* SrRhGe3 (I4mm), at 7.5 GPa: vdW-DF2 mean atomic volume 20.7 A^3/atom
* nickel trialuminide (NiAl3) (C2/m, No. 12): HSE06 (remark: doubtful: it relaxed to a cell whose proportions differ from the given one's by over 8%) mean atomic volume 14.1 A^3/atom